Simulation summary

ZnInGaO4 (R3m), Nb on In's site, ordered model, charge +2, no free-carrier scattering, 1e20 defects/cm³
functional: PBEsol (partly with r2SCAN force constants) + T-matrix and Boltzmann transport
remark: the same calculation in r2SCAN missed its lab check on dopants that give free carriers; the defect's scattering is probably a little low; the change in the bonds probably reaches beyond the atoms calculated; the real, disordered material conducts heat much less well
mean phonon-defect scattering rate from the force-constant change alone (1 THz): 0.51 ns⁻¹
mean phonon-defect scattering rate from the force-constant change alone (1.5 THz): 4.4 ns⁻¹
mean phonon-defect scattering rate from the force-constant change alone (2 THz): 47 ns⁻¹